Simulation summary

Compound, Space group, Case, Method, Remark, Result
hexagonal CaLiSn, #187, -, r2SCAN, -, electron-phonon coupling strength 0.28; share of the total EPC constant due to the three lowest-frequency phonon branches 25 %; critical temperature for superconductivity 0.00 K; Tc (anisotropic) 0.00 K; Sommerfeld constant γ including the electron-phonon factor (1 + λ) 2.9 mJ/(K² mol of formula units); total DOS at the Fermi level (both spins) 0.32 per eV per atom
melilite-type Ge2O7Sr2Zn, -, -, r2SCAN, -, rms vibrational amplitude of oxygen in the c direction at 298 K 0.092 angstrom; square root of the mean-square displacement (MSD) of O along an axis normal to c at 298 K 0.118 angstrom
monoclinic GaO9V3, #15, electrons in the conduction band, HSE06 + SOC, -, thermoelectric power at 300 K and a carrier density of 1e+18 cm⁻³ -673 μV K⁻¹; thermoelectric power at 300 K and a carrier density of 1e+19 cm⁻³ -475 μV K⁻¹; thermoelectric power at 300 K and a carrier density of 1e+20 cm⁻³ -279 μV K⁻¹; thermoelectric power at 300 K and a carrier density of 1e+21 cm⁻³ -98 μV K⁻¹
tetragonal Ba3Mn2O6, #139, at 300 K, r²SCAN+U, -, lattice thermal conductivity κL in the a direction 4.3 W/m-K; lattice thermal conductivity along the b axis 4.3 W/m-K; lattice thermal conductivity along [001] 3.0 W/m-K
tetragonal GdPd2Si2, #139, -, r2SCAN, -, dω_max/dP 7.2 cm-1/GPa; Gruneisen parameter of the highest phonon mode 2.28; lowest Grüneisen parameter among modes from 50 cm-1 upward 1.56; K0 137 GPa
triclinic AgIn3Se5, #1, -, r²SCAN+rVV10 and r²SCAN, -, strongest infrared line wavenumber 184 1/cm; integrated IR intensity (strongest peak) 224 km/mol; summed IR intensity ΣI_IR 1421 km/mol; maximum polar LO phonon wavenumber 243 1/cm
thortveitite-type dicalcium diarsenate, -, -, r2SCAN, -, per cent change in a-axis length for a unit-cell volume change of 1 per cent 0.26; percentage b-axis strain at 1% volumetric strain 0.46; per cent change in c-axis length for a unit-cell volume change of 1 per cent 0.32
tetragonal ordered MgSn0.5Ge0.5P2, #82, -, r2SCAN, signs depend on the cell's orientation, SHG tensor component d14 58.8 pm/V; SHG tensor component d31 -8.02 pm/V